Computed values

strontium calcium sulfide SrCa2S3 [P-3m1, no. 164]
functional: HSE06
calculated minimum direct band gap: 4.176 eV
hole effective mass (harmonic mean over directions): 0.507 mₑ

calcium tin selenide CaSn2Se3 [P-3m1, no. 164]
functional: PBEsol
calculated minimum direct band gap: 0.180 eV

barium hafnium oxide Ba3Hf2O7 [I4/mmm, no. 139], +1.5% (100) biaxial strain
functional: HSE06
calculated minimum direct band gap: 5.299 eV

In4Al2AsPSb4 [C2], at 1 GPa
functional: MN12-SX
calculated minimum direct band gap: 0.465 eV